Computed values

We ran rev-vdW-DF2 on surface decomposition of AlHI2* to AlI2* + H* on the Al termination of NiAl(100) (remark: this method puts whole depositions too far uphill; an adsorbate has partly split) and found that its reaction energy E_rxn, non-interacting separate adsorbates is -0.11 eV.
We ran optB88-vdW//rev-vdW-DF2 on Ir(100): N2* → 2 N* (remark: not checked against measurements) and found that its reaction energy E_rxn, non-interacting separate adsorbates is 0.44 eV.
We ran rev-vdW-DF2 on decomposition of chemisorbed HI into hydrogen and iodine adatoms on Mo(321) pre-covered with 6.3 iodine atoms per nm² (surface cell area 1.11 nm²) (remark: not checked against measurements; an adsorbed state may be short-lived) and found that its reaction energy E_rxn, non-interacting separate adsorbates is -1.86 eV.
We ran rev-vdW-DF2 on Si3H8* → SiH3SiH2* + SiH3* on Co/Si-terminated CoSi(100) with 13.7 Si/nm² preadsorbed (surface cell area 1.17 nm²) (remark: not checked against measurements) and found that its reaction energy E_rxn, non-interacting separate adsorbates is -1.22 eV.
When the reaction MoO(OH)Br2* → MoOBr2* + OH* on Si-terminated Mo5Si3(110) is calculated with RPBE//rev-vdW-DF2 (remark: this method puts whole depositions too far uphill), the reaction energy E_rxn, non-interacting separate adsorbates is -0.09 eV.
When the reaction GaCl3(g) → GaCl2* + Cl* (dissociative adsorption; GaCl2 goes to the N rest atom and Cl to the Al adatom) at an adatom and the nearest rest atom (bare Al and bare N) on clean AlN(000-1)-(2×2) surface with Al adatoms (1.00 nm² surface cell) is calculated with r2SCAN+rVV10 (remark: not checked against measurements; other bonds change too), the energy of the product relative to the separated reactants is -4.85 eV.
When the reaction Si-O + CH3OH → Si-OCH3 + H-O of one molecule with one Si-O bond in amorphous HfSiO4 (at one 1.63 Å bond picked as typical, with the attacked Si bonded to 4 O, and the leaving O to 1 Si and 1 Hf at an angle of 137° to the bond) is calculated with r2SCAN+rVV10 (remark: this method missed its lab check on reaction energies; a learned potential made the glass; other bonds change too; the search is unsure in glasses with a metal; the attacked bond doesn't fully break), the net reaction energy E_rxn (reference: molecule in vacuum and empty glass matrix, negative values favorable) is 0.76 eV.
We ran RPBE//rev-vdW-DF2 on H elimination from adsorbed SiHBr3 to adsorbed SiBr3 on Si-terminated ZrSi2(021) (lattice axes c < a < b) (remark: not checked against measurements) and found that its reaction energy E_rxn, non-interacting separate adsorbates is -1.00 eV.
We ran optB88-vdW//rev-vdW-DF2 on *CH3N(C)CH2CHCH2 → *CH3N(C)CH2CCH2 + *H over Ni(111) (remark: not checked against measurements) and found that its reaction energy E_rxn, non-interacting separate adsorbates is 0.20 eV.
We ran RPBE//rev-vdW-DF2 on the reaction WCl6* → WCl5* + Cl* on Si-terminated tetragonal WSi2(112) precovered with 18.5 W per nm² (1.24 nm² cell) (remark: this method puts whole depositions too far uphill; an adsorbed state may be short-lived; it may split as it lands; the layer is metastable) and found that its reaction energy E_rxn, non-interacting separate adsorbates is -4.19 eV.
We ran RPBE//rev-vdW-DF2 on the reaction Al(CH3CH(CH2)CH3)(EtCp)* → Al(CH3CH(CH2)CH3)* + (EtCp)* on Al-terminated Ni2Al3(10-11) (remark: this method puts whole depositions too far uphill; an adsorbate's ring lies on the surface, and has nearly left its metal) and found that its reaction energy E_rxn, non-interacting separate adsorbates is -1.03 eV.
When the reaction CH3C(CH2)OH* → CH3C(CH)OH* + H* on Pt(111) is calculated with optB88-vdW//rev-vdW-DF2 (remark: not checked against measurements), the reaction energy E_rxn, non-interacting separate adsorbates is 0.10 eV.
We ran optB88-vdW//rev-vdW-DF2 on the ring cyclo[C(CH3)(SiI)CHCHCHCH] going to MeCp plus SiI, all adsorbed, on the Sc/Si-terminated ScSi(010) facet (axes c < a < b) (remark: not checked against measurements) and found that its reaction energy E_rxn, non-interacting separate adsorbates is -3.16 eV.
When the etch step (*NH)2(*O)SiF + HF(g) → (*NH)2SiF2 + *OH (HF breaking the Si-O back bond, with a neighbouring group of the surface as the proton's relay) on NH2/OH/NH-terminated a-Si2N2O (1.7, 3.4 and 3.4 groups/nm², respectively) (before its 1.64 Å bond breaks, the reacting Si has bonded neighbors F at 1.59 Å, O at 1.64 Å and N at 1.69 and 1.71 Å, simulation cell area 1.18 nm²) is calculated with rev-vdW-DF2//r2SCAN+rVV10 (remark: not checked against measurements; its edge-sharing tetrahedra may be unusually reactive; one patch of a glass that a learned potential made; one site of one small amorphous model; the surface is metastable, as it has a lower form), the E(product) − E(separated reactants) is -0.63 eV.
When SiH3CH3(ads) → SiH2CH3(ads) + H(ads) on MoSi2(112) (tetragonal, Si termination, Br precoverage 6.5 nm⁻²) (surface cell area 1.24 nm²) is calculated with RPBE//rev-vdW-DF2 (remark: not checked against measurements; the surface itself rearranges; the layer rearranges into a higher form than its reference, and a lower one may exist; the layer has a lower arrangement that the search missed), the reaction energy E_rxn, non-interacting separate adsorbates is 0.62 eV.
When the reaction CH4* → CH3* + H* on Ru/Si-terminated CsCl-type RuSi(110) precovered with 8.2 CH3 per nm² (surface cell area 0.97 nm²) is calculated with r2SCAN+rVV10//rev-vdW-DF2 (remark: not checked against measurements; the surface itself rearranges; the layer rearranges into a higher form than its reference, and a lower one may exist), the reaction energy E_rxn, non-interacting separate adsorbates is 1.60 eV.
We ran r2SCAN+rVV10 on the reaction P-O + H2S → P-SH + H-O of one molecule with one P-O bond in P-doped silica glass (PSG, atomic P/Si = 1/8, Si32P4O74 supercell) (3-bond average, typical sites) (remark: this method missed its lab check on reaction energies; the glass is a bond-switching model) and found that its net reaction energy E_rxn (reference: molecule in vacuum and empty glass matrix, negative values favorable) is 0.91 eV.
We ran HSE06-D3(BJ)//r2SCAN+rVV10 with a ωB97M-V cluster correction on the etch step (*O)3SiF + HF(g) + NH3(g) → (*O)2SiF2 + *OH + NH3(g) (HF breaking the Si-O back bond, with NH3 as the proton's relay) on amorphous SiO2 surface with 1.4 free OH/nm² (Si center, neighbors before reaction F (1.58 Å), O (1.62 Å), O (1.64 Å) and O (1.66 Å), scission of the 1.66 Å bond, 1.45 nm² cell) (remark: not checked against measurements; one patch of a glass that a learned potential made; one site of one small amorphous model; other bonds change too; the surface is metastable, as it has a lower form) and found that its E_rxn (non-interacting products minus non-interacting reactants) is -1.89 eV and its desorption energy of the gas-phase product is 0.53 eV.
We ran rev-vdW-DF2 on *PH3 → *PH2 + *H on the Co/Si-terminated CoSi2(110) facet (remark: not checked against measurements) and found that its reaction energy E_rxn, non-interacting separate adsorbates is -0.06 eV.
We ran r2SCAN+rVV10//rev-vdW-DF2 on the reaction NH2* + O* → NH* + OH* on Al/Cu-terminated θ-CuAl2(101) (remark: not checked against measurements) and found that its reaction energy E_rxn, non-interacting separate adsorbates is 0.83 eV.
We ran optB88-vdW//rev-vdW-DF2 on the reaction AlH2(EtCp)* → AlH(EtCp)* + H* on Al/Ru-terminated RuAl(110) (remark: this method puts whole depositions too far uphill; an adsorbate's ring lies on the surface, and has nearly left its metal) and found that its reaction energy E_rxn, non-interacting separate adsorbates is 0.08 eV.
We ran RPBE//rev-vdW-DF2 on the elementary step CHCHCCHCHCHCCO* + * → CHCHCCHCHCHC* + CO* on Rh(100) (remark: not checked against measurements) and found that its reaction energy E_rxn, non-interacting separate adsorbates is -0.72 eV.
When the reaction BCl* → B* + Cl* (decomposition of an adsorbed fragment; the group's Cl moves to a surface Ge atom that is two bonds from its site) bridging the two atoms of one dimer (Ge and Ge) on otherwise adsorbate-free Si(001)(2×1) whose topmost atomic layer is Ge (2.36 nm² supercell) is calculated with RPBE//r2SCAN+rVV10 (remark: not checked against measurements; the reference surface isn't in its lowest form), the reaction energy (to the product, at the best site found) is 0.16 eV.
We ran r2SCAN on r2SCAN+rVV10 geometries on the reaction La-O + CH3OH → La-OCH3 + H-O of one molecule with one La-O bond in a-La2Si2O7 (at one 2.36 Å bond chosen for a low-lying TS, where the attacked La has 6 O neighbors and the leaving O has 1 Si and 2 La, at 101° and 165° to the bond) (remark: the same calculation in r2SCAN+rVV10 missed its lab check on reaction energies; a learned potential made the glass; other bonds change too; the search is unsure in glasses with a metal) and found that its net reaction energy E_rxn (reference: molecule in vacuum and empty glass matrix, negative values favorable) is -0.22 eV.